Q: What does RPBE//rev-vdW-DF2 give for W(CH$_3$)$_6$(g) + 3 CH$_3$CH$_2$OH(g) → W(s) + 3 CH$_3$CHO(g) + 6 CH$_4$(g) (remark: this method missed its lab check, putting depositions too far uphill)?
A: The ΔE$_{elec}$ of reaction is -5.49 eV, the reaction free energy at 200 °C with each gas at 1 bar is -9.06 eV, the reaction free energy at 300 °C with each gas at 1 bar is -9.72 eV and the reaction free energy at 400 °C with each gas at 1 bar is -10.37 eV.

Q: What does r²SCAN+rVV10 give for the reaction OH* + phenol → OPh* + H2O (surface group's replacement) on OH-terminated α-cristobalite SiO$_2$(101) with 4.9 OH nm⁻² as single silanols (1.63 nm² surface cell)?
A: The Hirshfeld (stockholder) charge of the reacting H atom in the transition structure is 0.13 e, the highest occupied level of the slab relative to the vacuum level after the reaction and removal of any gaseous product is -6.24 eV, the vacuum-aligned lowest empty level of the slab after reaction and purge of any gaseous product is -1.43 eV and the net change over the step in the simulation cell's out-of-plane dipole (positive outwards, initial surface to final surface, any gas-phase product removed) is 0.21 e Å.